First-principles data

(001)-oriented Co2 Cu3 Pt2 surface [C2/m], d_slab = 11.9 Å / PET-OMat-S (machine-learned potential) / specific surface energy 2.02 J m-2
ordered BaMg2Te2.5S0.5 [C2] / PET-OMat-S (machine-learned potential) / highest phonon frequency at q = 0 for the cell used in the calculation 263.6 1/cm / mixing enthalpy with respect to Immm BaMg2S3 and Immm BaMg2Te3 14.13 meV per atom
Al6 As1 N5 [P31m] / WC (remark: doubtful: it includes the strain energy of another functional's geometry) / E_form -1.30 eV per atom
Br2 Lu1 S2 Sc1, neutral point defect V(Lu) in a sheet, 36-atom host supercell / BEEF-vdW (remark: doubtful: the moment doesn't fit the electron count, so bands are partly filled on this k-mesh) / total spin magnetic moment of the cell 2.001 μB / maximum local spin moment 0.410 μB
MgTiPd14 [P4/mmm], neutral Pd vacancy (site 1 of 5), 32-atom cell, from the pure elements / TM (remark: doubtful: it includes the strain energy of another functional's geometry) / ΔEf 1.83 eV
(100)-oriented In1 Sb1 Se3 surface [Pnma], d_slab = 10.1 Å / HLE17 / ionization potential 7.15 eV
(100)-oriented ordered Rb0.5Li0.5Cl surface [P4/nmm], d_slab = 9.4 Å / r2SCAN+rVV10 / electron affinity 1.06 eV
Ni2AgTe3 [P-3m1], neutral Ni interstitial, 36-atom cell / DFT (PBEsol) / average DOS within approximately ±0.4 eV of the Fermi level 0.415 states/eV per atom
Ga1 La1 Rh1 [P-62m] / r2SCAN meta-GGA / average DOS within approximately ±0.2 eV of the Fermi level 0.802 states/eV per atom
Mo10 P1 Si5 [I422], point defect As(Si) (next to 8 Mo and 2 P), 1-in-15 replacement / r2SCAN+SOC (remark: doubtful: it includes the strain energy of another functional's geometry) / substitution energy 1.60 eV
(010)-oriented C1 K1 N6 O2 surface [P-1], d_slab = 12.1 Å / MS1 / theoretical direct band gap 3.651 eV
As2 Zn1 [I4122], neutral point defect As(i), 24-atom simulation cell, As-rich chemical potentials / WC / ΔEf 1.81 eV